| crystal | space group | method | remark | reciprocal of the direction-averaged inverse hole effective mass [m0] |
|---|---|---|---|---|
| trigonal LiSrRhF6 | P312 | r2SCAN | doubtful | 7.543 |
| tetragonal BaAl2Po4 | I422 | r2SCAN | - | 0.263 |